First-principles data

Formula	Space group	System	Theory	Remark	Result	measured
B2 WMo	Pm-3m	-	r2SCAN, for the best-conducting or the mean polarisation	above a zero of ε1 at 1.66 eV that is too damped to count	energy of the lowest plasmon for the best-conducting or the mean polarisation 12.44 eV	-
YBi$_6$Sb$_4$As$_3$	R3	-	r2SCAN+rVV10	-	formation energy -0.17 eV per atom	-
LaNiP	P6$_3$/mmc	(10-13) surface, spin polarisation off	r²SCAN	-	work function 2.62 eV	-
cubic Hf$_3$N$_4$	-	-	r²SCAN	-	bulk modulus 216 GPa	bulk modulus 227 GPa (cubic (c-Hf3N4))
TaW2	I4/mmm	-	r²SCAN	-	net magnetic moment 0.00 μB per atom	-
MgZnAl$_2$Sb$_2$Te$_2$	P2$_1$	-	G0W0 with the Wannier-Mott model (from r2SCAN)	with the binding by the Wannier-Mott model	theoretical optical gap by G0W0 and the Bethe-Salpeter equation 2.46 eV; energy of the lowest direct exciton by G0W0 and the Bethe-Salpeter equation 2.46 eV	-
ZrBe2	P63/mmc	-	r²SCAN	-	theoretical band gap 0.00 eV	-
Mo$_2$AlGe$_3$	C2	-	Meep, on r2SCAN	-	wire-grid extinction ratio at 365 nm 53.0 dB; wire-grid transmittance at 365 nm 56 %	-
LuCuO3	P-1	-	r2SCAN+U+rVV10	-	theoretical Kane energy of the transition across the least direct gap 0.21 eV; theoretical height of the onset of absorption above the band gap 0.23 eV	-
La3Ir	Pnma	-	r²SCAN	-	volume 31.8 Å³ per atom	-
Cs$_6$Rb$_2$AuTl$_6$In$_5$	R-3c	-	r2SCAN+rVV10	-	density 5.88 g/cm³; energy above competing phases 7 meV/atom; cohesive energy 2.14 eV/atom	-
Mo$_2$O$_3$	Pbcn	-	r2SCAN+U	-	free path beyond which half of the heat is carried at 300 K by the Boltzmann equation in r2SCAN+U 93.9 nm; share of the heat-carrying phonons' scattering that is by four-phonon collisions at 300 K by the Boltzmann equation in r2SCAN+U 1.9 %	-
SiS$_2$F$_{12}$	R-3	-	r2SCAN+rVV10	-	formation energy -2.33 eV per atom	-
Sr$_6$Nb$_7$O$_{21}$	R-3	(40-41) surface	r2SCAN+rVV10	-	surface energy 1.56 J/m²	-
NdCr$_{19}$O$_{48}$	R3	-	r2SCAN+U	-	density 3.12 g/cm³; energy above competing phases 22 meV/atom	-
Rb$_2$NaSbSe$_2$S$_2$	Fmm2	-	r²SCAN	-	electronic permittivity 4.16	-